Calculated properties

r2SCAN+U gives TiV₂O₆ [#84] a bulk modulus B of 205 GPa.

PBEsol gives Y₅Bi₄S [#166] a bulk modulus B of 65 GPa.